[r²SCAN] CoGaAl [Pnma]: transport spin polarisation Pt (negative for minority spin) = 0.00 %, min. plasma freq. over all directions = 2.85 eV, ħω_p (largest principal component) = 4.69 eV, ρλ figure of merit = 16.0 10⁻¹⁶ Ω m², (ρλ)_min (best transport axis) = 9.3 10⁻¹⁶ Ω m², resistivity scaling figure of merit ρ0 × λ (worst axis) = 28.8 10⁻¹⁶ Ω m²
[r2SCAN+rVV10] ZrRh2Cu [P4/mmm]: transport spin polarisation Pt (negative for minority spin) = 0.00 %, rms group velocity of electrons at the Fermi energy = 3.85 10⁵ m/s, min. plasma freq. over all directions = 3.75 eV, ρλ figure of merit = 11.5 10⁻¹⁶ Ω m², (ρλ)_min (best transport axis) = 9.8 10⁻¹⁶ Ω m², resistivity scaling figure of merit ρ0 × λ (worst axis) = 17.6 10⁻¹⁶ Ω m²